When the aqueous cleavage of the Si-H bond of Si(BH3⁻)(SiH3)(OH)-H (a cluster model of silicon with boron) by HF2⁻ (direct reaction in 1 M etchant without forming an adduct, 3 extra explicit solvent waters) is calculated with ωB97M-V/C-PCM//B3LYP-D4 (remark: this method missed its lab check; continuum solvation is poor at so high a charge), the overall free-energy barrier ΔG‡ (25 °C, largest climb from the reactants or any earlier minimum) is 105.1 kJ mol⁻¹ and the decadic logarithm of the Eyring–Polanyi rate per bond in s⁻¹ at 25 °C with etchant at 1 mol dm⁻³ is -5.6.

When an O atom (bonded to 3 In; to 3 In and 1 Ga without the defect; 2.26 Å from the defect) at an O vacancy holding one H (charge -1; as H on metal; the missing O was bonded to 3 In and 1 Ga; nearest metals Ga at 1.7 Å, In at 1.8 Å, In at 2.5 Å, Ga at 3.6 Å and Ga at 3.7 Å) in amorphous oxide of In and Ga in the atomic ratio 1:1 is calculated with r2SCAN (remark: not checked against measurements; a learned potential made the glass; metals trap two of the electrons, and in HSE06 such forms are almost never as stable as charge +1; without the cell's charged background, about 0.2 eV higher per unit of positive charge; with the core hole its sign may differ), the ΔE<sub>B</sub>(O 1s, initial state) with respect to the pristine-film O average is -0.58 eV and the O 1s BE shift (initial state only, same atom, defective minus pristine) is -0.15 eV.

We ran harmonic transition-state theory on optB88-vdW//rev-vdW-DF2 on the elementary step *SiH → *H + *Si on Co(0001) (remark: the same calculation in rev-vdW-DF2 missed its lab check on barriers; the saddle is mainly another motion than the bond's breaking) and found that its log10 k<sub>f</sub>(200 °C) in s⁻¹ is 7.9, its log10 k<sub>f</sub>(300 °C) in s⁻¹ is 8.8, its log10 k<sub>f</sub>(400 °C) in s⁻¹ is 9.5 and its log10 of the reverse rate constant in s⁻¹ at 300 °C, per site at unit coverages is 7.9.

We ran LAK on r²SCAN geometries on a Ga atom (neighbours O at 1.84, 1.84 and 1.88 Å; nearest metal Zn at 2.80 Å; 4.36 Å from the defect) with the most spin in its sphere at an O vacancy holding one H (charge 0; as H on metal; the missing O was bonded to 1 Ga and 3 Zn; nearest metals Zn at 1.7 Å, Zn at 2.0 Å, Ga at 2.2 Å, Zn at 2.3 Å and Ga at 3.3 Å) in amorphous Ga-Zn oxide (Ga:Zn = 1:1) (remark: not checked against measurements; a learned potential made the glass; the isotropic part lacks core polarization; this form is never the stable one in HSE06) and found that its A<sub>iso</sub>(⁶⁹Ga) is 2159 MHz, its ⁶⁹Ga principal hyperfine coupling (smallest in magnitude) is 2076 MHz, its ⁶⁹Ga HFC tensor principal value of intermediate magnitude is 2079 MHz and its principal value of A(⁶⁹Ga) with the largest magnitude is 2321 MHz.

We ran r2SCAN on a B-on-P substitution in zinc-blende AlP (remark: the spin is unsure) and found that its number of unpaired electrons per defect of charge -1 is 1, its number of unpaired electrons per defect of charge -2 is 0.0 and its m<sub>loc</sub>(B), q = -1, PAW-sphere projection is 0.23 μB.

We ran r²SCAN+rVV10 on the reaction Hf(NEtMe)4 → C12H31HfN4* + H* (by C-H scission; Hf(NEtMe)4 = tetrakis(ethylmethylamido)hafnium) at a full inhibitor layer of pyridine (bound by pyridine → C5H4N* + ½ H2; 4.7 per nm²) on clean W(110) (in-plane cell area 1.48 nm²) (remark: not checked against measurements; the inhibitors move aside, over an unknown barrier) and found that its ΔE<sub>rxn</sub> (separated reactants → adsorbed products) is 0.39 eV.

We ran rev-vdW-DF2 on an ordered monolayer of the carboxylic acid C19H38O2 (R-COOH → RCOO* + H*, R = octadecyl, H* on a surface anion) on clean monoclinic ZrO<sub>2</sub>(-111) (areal density 2.25 nm⁻², 1-molecule supercell) and found that its number of gauche dihedrals in the tail chains is 0 per cell, its mean molecule–substrate bond count is 2 per molecule and its mean molecule–substrate oxygen–zirconium bond distance is 2.23 Å.

When an In atom (bonded to 5 O; 3.84 Å from the defect) at an O vacancy holding two H (charge +2; as one H on metal and a hydroxyl; the missing O was bonded to 1 In, 2 Ga and 1 Zn; nearest metals Ga at 1.7 Å, Ga at 2.2 Å, In at 2.4 Å, Zn at 2.5 Å and Zn at 3.6 Å) in amorphous indium gallium zinc oxide with an atomic ratio of In:Ga:Zn = 1:2:1 is calculated with r2SCAN (remark: not checked against measurements; a learned potential made the glass; without the cell's charged background, about 0.2 eV higher per unit of positive charge; with the core hole its sign may differ), the ΔE<sub>B</sub>(In 1s, initial state) with respect to the pristine-film In average is 0.10 eV and the In 1s BE shift (initial state only, same atom, defective minus pristine) is -0.18 eV.

We ran r²SCAN+rVV10 on w-ZnO:Be with Be at 8.33% of cation sites ((0001) layer biaxially strained by 0%, one quasi-random Zn<sub>44</sub>Be<sub>4</sub>O<sub>48</sub> structure, one polar domain) and found that its clamped-ion piezoelectric constant e33 is -0.67 C/m², its e33, ionic part is 1.96 C/m² and its C33 (clamped-ion) is 326 GPa.

We ran r²SCAN+rVV10 on the reaction SiHCl3(g) → SiCl3* + H* (dissociative adsorption) at two neighbouring atoms of a step's edge (bare Si and bare Si) on otherwise H-terminated 4H-SiC(000-1) with bilayer steps (in-plane supercell area 2.62 nm²) and found that its bond distance of the new Si-Si bond in the product state is 2.46 Å and its interatomic distance of the newly created H-Si bond in the reaction product is 1.48 Å.

We ran HSE06 (relaxed in HSE06) on O at an interstitial site in amorphous In-Ga-Zn oxide (In:Ga:Zn = 1:4:1 at. ratio) (at a site where it rests at charge 0 as a peroxide ion, with O bonded to Ga at 1.89 Å, In at 2.11 Å, and O bonded to Ga at 1.94 Å, Zn at 2.10 Å) (remark: a learned potential made the glass; not checked against measurements, and a related check on crystals missed; one site in one model) and found that its (0/1−) defect level below the bottom of the conduction band is 1.22 eV, its (1−/2−) defect level below the bottom of the conduction band is 1.46 eV, its (0/2−) defect level above the top of the valence band is 1.67 eV, its (0/1−) defect level above the top of the valence band is 1.80 eV and its (1−/2−) defect level above the top of the valence band is 1.55 eV.

When gaseous Ag(OEt) is calculated with PBE0-D3(BJ), the total dipole moment is 3.96 D, the energy of the highest-lying occupied molecular orbital is -6.21 eV, the calculated H-L gap is 3.50 eV, the zero-point vibrational energy is 179.8 kJ mol⁻¹, the S°(298 K) is 328 J/(mol K) and the ω of the strongest IR band (harmonic) is 2933 cm⁻¹.